First-principles data

Y₃Mg₂CrS₈ (R-3m) | r²SCAN | formation energy -1.90 eV atom⁻¹
Ba3InSi (C2/m) | r²SCAN | G-modulus 9.5 GPa | E 24.0 GPa | negative ratio of transverse to axial strain 0.26 | calculated density 4.48 g/cm3 | hydrostatic bulk modulus 15.2 GPa | A^U 1.0